* CaAgAlF6 (space group P-31c): r2SCAN + SOC valence spin splitting 0.00 meV, valence spin splitting coefficient α 0.00 eV Å, conduction spin splitting 0.00 meV, conduction spin splitting coefficient α 0.00 eV Å
* Rb2AsO3F (space group Pnma): r2SCAN + SOC valence spin splitting 0.00 meV, valence spin splitting coefficient α 0.00 eV Å, conduction spin splitting 0.00 meV, conduction spin splitting coefficient α 0.00 eV Å
* YInSnBr6 (space group P312): r2SCAN + SOC valence spin splitting 44 meV, valence spin splitting coefficient α 0.29 eV Å, conduction spin splitting 170 meV
* CsGaSe2-mC64 (space group C2/c): r2SCAN + SOC valence spin splitting 0.00 meV, valence spin splitting coefficient α 0.00 eV Å, conduction spin splitting 0.00 meV, conduction spin splitting coefficient α 0.00 eV Å
* KIn(SeO4)2 (space group R-3): r2SCAN + SOC valence spin splitting 0.00 meV, valence spin splitting coefficient α 0.00 eV Å, conduction spin splitting 0.00 meV, conduction spin splitting coefficient α 0.00 eV Å
* ScOsH5 (space group Cmcm): r2SCAN + SOC valence spin splitting 0.00 meV, valence spin splitting coefficient α 0.00 eV Å, conduction spin splitting 0.00 meV, conduction spin splitting coefficient α 0.00 eV Å
* hafnium oxysulfide (space group P4/nmm): r2SCAN + SOC valence spin splitting 0.00 meV, valence spin splitting coefficient α 0.00 eV Å, conduction spin splitting 0.00 meV, conduction spin splitting coefficient α 0.00 eV Å
* C15H19AgBrN3O (space group P-1): r2SCAN + SOC valence spin splitting 0.00 meV, valence spin splitting coefficient α 0.00 eV Å, conduction spin splitting 0.00 meV, conduction spin splitting coefficient α 0.00 eV Å
* GeB2O5 (space group P1): r2SCAN + SOC valence spin splitting 2 meV, conduction spin splitting 0.00 meV
* pyrargyrite (silver thioantimonite): r2SCAN + SOC valence spin splitting 0.00 meV, conduction spin splitting 7 meV, conduction spin splitting coefficient α 0.30 eV Å
* BaPd(NO2)4·H2O (space group P21/c): r2SCAN + SOC valence spin splitting 0.00 meV, valence spin splitting coefficient α 0.00 eV Å, conduction spin splitting 0.00 meV, conduction spin splitting coefficient α 0.00 eV Å
* C24H16Cl4Cu2FeN8 (space group P-1): r2SCAN + SOC valence spin splitting 0.00 meV, valence spin splitting coefficient α 0.00 eV Å, conduction spin splitting 0.00 meV, conduction spin splitting coefficient α 0.00 eV Å
* K3ReH8 (space group I-42m): r2SCAN + SOC valence spin splitting 0.00 meV, conduction spin splitting 100 meV, conduction spin splitting coefficient α 0.44 eV Å
* Na2BaP2O7 (space group R32): r2SCAN + SOC valence spin splitting 3 meV, conduction spin splitting 0.00 meV
* C28H20Cl6FeN4 (space group P-1): r2SCAN + SOC valence spin splitting 0.00 meV, valence spin splitting coefficient α 0.00 eV Å, conduction spin splitting 0.00 meV, conduction spin splitting coefficient α 0.00 eV Å
* 6H-CdI2 (space group P3m1): r2SCAN + SOC valence spin splitting 0.00 meV, conduction spin splitting 0.00 meV, conduction spin splitting coefficient α 0.08 eV Å
* Na[B(OH)3][B3O3F2(OH)2] (space group P-1): r2SCAN + SOC valence spin splitting 0.00 meV, valence spin splitting coefficient α 0.00 eV Å, conduction spin splitting 0.00 meV, conduction spin splitting coefficient α 0.00 eV Å
* NiPS (space group Pbcn): r2SCAN + SOC valence spin splitting 0.00 meV, valence spin splitting coefficient α 0.00 eV Å, conduction spin splitting 0.00 meV, conduction spin splitting coefficient α 0.00 eV Å
* K2HI2O6Cl (space group Pca21): r2SCAN + SOC valence spin splitting 8 meV, valence spin splitting coefficient α 0.12 eV Å, conduction spin splitting 13 meV, conduction spin splitting coefficient α 0.18 eV Å
* Tl2HgCl4 (space group Pbam): r2SCAN + SOC valence spin splitting 0.00 meV, valence spin splitting coefficient α 0.00 eV Å, conduction spin splitting 0.00 meV, conduction spin splitting coefficient α 0.00 eV Å
* Mg3PtH6 (space group Cmc2_1): r2SCAN + SOC valence spin splitting 78 meV, valence spin splitting coefficient α 0.96 eV Å, conduction spin splitting 50 meV, conduction spin splitting coefficient α 0.35 eV Å
* C18H13NO4 (space group P-1): r2SCAN + SOC valence spin splitting 0.00 meV, valence spin splitting coefficient α 0.00 eV Å, conduction spin splitting 0.00 meV, conduction spin splitting coefficient α 0.00 eV Å
* Sr3ZrTi2O9 (space group P-3m1): r2SCAN + SOC valence spin splitting 0.00 meV, valence spin splitting coefficient α 0.00 eV Å, conduction spin splitting 0.00 meV, conduction spin splitting coefficient α 0.00 eV Å
* Fr2Ga3 (space group I4/mmm): r2SCAN + SOC valence spin splitting 0.00 meV, valence spin splitting coefficient α 0.00 eV Å, conduction spin splitting 0.00 meV, conduction spin splitting coefficient α 0.00 eV Å
* Cs2ZrCl8 (space group C2/m): r2SCAN + SOC valence spin splitting 0.00 meV, valence spin splitting coefficient α 0.00 eV Å, conduction spin splitting 0.00 meV, conduction spin splitting coefficient α 0.00 eV Å
* CsAgCu2S2 (space group C2/m): r2SCAN + SOC valence spin splitting 0.00 meV, valence spin splitting coefficient α 0.00 eV Å, conduction spin splitting 0.00 meV, conduction spin splitting coefficient α 0.00 eV Å
* In2AlP3 (space group I-4m2): r2SCAN + SOC valence spin splitting 0.00 meV, conduction spin splitting 0.00 meV
* BaSiTeO6 (space group P-31c): r2SCAN + SOC valence spin splitting 0.00 meV, valence spin splitting coefficient α 0.00 eV Å, conduction spin splitting 0.00 meV, conduction spin splitting coefficient α 0.00 eV Å
* CsGaGeO4 (space group P63): r2SCAN + SOC valence spin splitting 10 meV, conduction spin splitting 0.00 meV
* HfZrPt2Sn2 (space group Pm): r2SCAN + SOC valence spin splitting 11 meV, conduction spin splitting 8 meV, conduction spin splitting coefficient α 0.15 eV Å
* BaAg2Ta2O7 (space group I4/mmm): r2SCAN + SOC valence spin splitting 0.00 meV, valence spin splitting coefficient α 0.00 eV Å, conduction spin splitting 0.00 meV, conduction spin splitting coefficient α 0.00 eV Å
* K3CeY3Se8 (space group R-3m): r2SCAN + SOC valence spin splitting 0.00 meV, valence spin splitting coefficient α 0.00 eV Å, conduction spin splitting 0.00 meV, conduction spin splitting coefficient α 0.00 eV Å